First-principles data

When AsAu2O8P (C2) is calculated with DFT (r2SCAN), the low-frequency dielectric constant is 6.
We ran DFT (r2SCAN) on Ba4Cu (Pm-3m) and found that its mean density of states in a window of roughly ±0.2 eV centred on EF is 0.975 states/eV per atom, its directionally averaged bare plasma frequency is 1.899 eV and its (ρλ)_avg over directions is 51.81 10⁻¹⁶ Ω m².